When orthorhombic U2ZrS5 in Pnma, #62 is calculated with DFT (r2SCAN), the one-dimensional rms displacement of U atoms at 0 K is 0.031 Å, the one-dimensional rms displacement of Zr atoms at 0 K is 0.037 Å and the one-dimensional rms displacement of S atoms at 0 K is 0.050 Å.
We ran DFT (r2SCAN) on Li6Gd(BO3)3 in P21/c (at 300 K) and found that its cutoff frequency for 50% of the phonon heat transport in 100 nm grains is 56 cm⁻¹ and its cutoff frequency for 90% of the phonon heat transport in 100 nm grains is 151 cm⁻¹.
We ran r2SCAN + SOC on electron carriers in triclinic ZnInGaTeSe3 in P1, #1 and found that its Seebeck coefficient (1e+18 cm⁻³ doping, 300 K) is -266 μV K⁻¹, its Seebeck coefficient (1e+19 cm⁻³ doping, 300 K) is -103 μV K⁻¹ and its Seebeck coefficient (1e+20 cm⁻³ doping, 300 K) is -45 μV K⁻¹.
We ran r2SCAN + SOC on electron carriers in triclinic Se2S in P1, #1 and found that its Seebeck coefficient (1e+18 cm⁻³ doping, 300 K) is -472 μV K⁻¹, its Seebeck coefficient (1e+19 cm⁻³ doping, 300 K) is -281 μV K⁻¹, its Seebeck coefficient (1e+20 cm⁻³ doping, 300 K) is -119 μV K⁻¹ and its Seebeck coefficient (1e+21 cm⁻³ doping, 300 K) is -28 μV K⁻¹.
When electron carriers in brannerite-type MgV2O6 is calculated with HSE06 + SOC, the Seebeck coefficient (1e+18 cm⁻³ doping, 300 K) is -757 μV K⁻¹, the Seebeck coefficient (1e+19 cm⁻³ doping, 300 K) is -559 μV K⁻¹, the Seebeck coefficient (1e+20 cm⁻³ doping, 300 K) is -361 μV K⁻¹ and the Seebeck coefficient (1e+21 cm⁻³ doping, 300 K) is -172 μV K⁻¹.
We ran r2SCAN and HSE06 on spinel MnCr2S4 in Fd-3m and found that its band center of the strongest IR absorption is 310 cm⁻¹, its integrated molar absorption coefficient of the strongest IR band is 1182 km/mol, its ΣI_IR is 1987 km/mol and its highest polar longitudinal optical phonon frequency is 390 cm⁻¹.
We ran DFT (r2SCAN) on hexagonal Zn15Ga in P-6m2, #187 and found that its a-axis resistivity at room temperature is 12 μΩ·cm and its ρ_c(300 K) is 13 μΩ·cm.
When tetragonal La3Ga4Cl in I4/mcm, #140 is calculated with HSE06 + SOC, the thermopower S (undoped, T = 300 K) is -4 μV K⁻¹, the thermopower S (undoped, T = 600 K) is -3 μV K⁻¹ and the thermopower S (undoped, T = 900 K) is 1 μV K⁻¹.
When BiAs2S4 in P1 is calculated with DFT (r2SCAN), the powder SHG coefficient is 63.1 pm/V, the maximum SHG coefficient d for parallel pump and harmonic polarizations is 131 pm/V and the Miller's ratio is 0.101 pm/V.
When monoclinic Bi4Ti3O12 in Cc, #9 is calculated with DFT (r2SCAN), the NN Ti–O separation is 1.74 Å and the NN Bi–O separation is 2.19 Å.
When electron carriers in monoclinic Sr2Mg2As3 in C2/m, #12 is calculated with r2SCAN + SOC (remark: The undoped crystal's own electrons and holes change the coefficient by 10 μV/K or more up to 10¹⁸ per cm³ at 600 K and up to 10¹⁹ at 900 K, and the second set's often at heavier doping and lower temperature too. Those values hang on the gap, and on giving electrons and holes the same relaxation time. r2SCAN usually makes a gap too narrow. HSE06 gives these bands a gap of 1.00 eV), the max. power factor/τ (T = 300 K) is 7.8 ×10¹⁰ W/(m K² s), the max. power factor/τ (T = 600 K) is 12 ×10¹⁰ W/(m K² s) and the max. power factor/τ (T = 900 K) is 14 ×10¹⁰ W/(m K² s).
We ran DFT (r2SCAN) on Ca3CrN3 in Cmcm (at 300 K) and found that its lattice thermal conductivity along the a axis is 7.7 W m⁻¹ K⁻¹, its κ_L along b is 8.4 W m⁻¹ K⁻¹ and its lattice thermal conductivity κ_l in the c direction is 10 W m⁻¹ K⁻¹.
We ran DFT (r2SCAN) on Ba3CaPdO6 in R-3c (at 300 K) and found that its phonon frequency below which 50% of the heat is carried is 55 cm⁻¹ and its phonon frequency below which 90% of the heat is carried is 185 cm⁻¹.
We ran r2SCAN+rVV10 on monoclinic BaAgN in C2/m, #12 (at 300 K) and found that its 3rd-order/2nd-order force ratio in percent for thermal displacements with classical statistics is 29, its 4ph percentage of the scattering rate of heat-carrying modes is 17 and its percentage contribution of tunneling to thermal conductivity is 8.
When Ag3SbSe4 in I-42m is calculated with r2SCAN+rVV10, the dω/dP of the highest-frequency phonon is 4.7 cm-1/GPa, the −d ln ω_max/d ln V is 1.07, the minimum of −∂ln ω_i/∂ln V over modes with ω_i ≥ 50 cm-1 is -0.2 and the bulk modulus B is 52 GPa.
We ran hybrid DFT (HSE06) on Ba2SrO3 in Immm and found that its ion-clamped dielectric constant is 3.60, its optical index n is 1.90, its birefringence δ is 0.011, its electronic zero-frequency reflectivity R(0) is 0.096 and its electronic polarizability is 13.2 Å³ per formula unit.